Calculated properties

1. GaAsS2Se2 (P2/m, No. 10): PBE+D3(BJ) calculated band gap 0.00 eV
2. Li4ZrCO6 (C2, No. 5): PBE0 calculated band gap 6.99 eV
3. Ag6InSn (P4/mmm), +3% biaxial strain in the (001) plane: PBEsol calculated band gap 0.00 eV
4. rutile TiO2 (P42/mnm): PBE+D3(BJ)-ATM calculated band gap 1.87 eV; vs experimental value: band gap = 3.05 eV (rutile, crystalline)
5. ordered Mg0.25Cd0.5Zn0.25O (Pm, No. 6), under biaxial strain of +1.6% in the (100) plane, other dimensions fixed: PBE+D4 calculated band gap 0.52 eV
6. Hf2RuSiO8 (P-4m2, No. 115), at 1.5 GPa: PBE calculated band gap 0.00 eV
7. GaAl2As3 (P3m1, No. 156): GW (G0W0@PBE) calculated band gap 1.72 eV
8. Bi3InS3Se3 (R3m, No. 160), under biaxial strain of +2% in the (001) plane, other dimensions fixed: LDA calculated band gap 0.34 eV
9. Ca2F3Cl (R3m, No. 160), at 6 GPa: HSE06@PBE calculated band gap 7.83 eV
10. KLaTi2O6 (Pmm2): r2SCAN calculated band gap 2.50 eV
11. ordered Zr0.75Ti0.25O2 (Amm2, No. 38): HSE06 calculated band gap 4.38 eV
12. KInTe2 (I4/mcm, No. 140): HSE06@PBE calculated band gap 1.61 eV
13. sulfur (S) (P3221, No. 154), at 1 GPa: LDA calculated band gap 1.08 eV; vs experimental value: S (orthorhombic, Fddd) at ambient pressure: band gap = 2.6 eV
14. KYHf2Se6 (Amm2, No. 38): PBE0@PBE calculated band gap 1.70 eV
15. ordered Ta0.375Nb0.625N (P3m1, No. 156), -1.5% isotropic strain within the (0001) plane: r2SCAN calculated band gap 0.00 eV
16. ordered GeS0.5Se0.5, two-dimensional structure, isotropic in-plane strain of +1%: HSEsol calculated band gap 1.56 eV
17. Ca3SiS (P3m1, No. 156): rev-vdW-DF2 calculated band gap 0.76 eV
18. WReS4 (P-6m2, No. 187), at 2 GPa: rSCAN calculated band gap 0.00 eV
19. Zr4H5 (P-42m): TPSS calculated band gap 0.00 eV
20. cobalt carbonate (CoCO3) (R-3c, No. 167), under uniaxial strain of +3% in the [0001] direction, other dimensions fixed: PBEsol calculated band gap 0.28 eV
21. zinc selenide (ZnSe), -3% isotropic strain within the (001) plane: HSE06@PBE calculated band gap 2.40 eV; vs experimental value: unstrained ZnSe (F-43m): band gap = 2.8 eV (bulk)
22. FeInGaO4 (R3m): HSE06 (remark: not the ground state) calculated band gap 0.00 eV
23. HfSnSe4 (P-3m1, No. 164): GW (G0W0@LDA) calculated band gap 0.63 eV
24. ordered CdS0.5Se0.5 (P3m1, No. 156), -3% isotropic strain within the (0001) plane: PBE calculated band gap 0.56 eV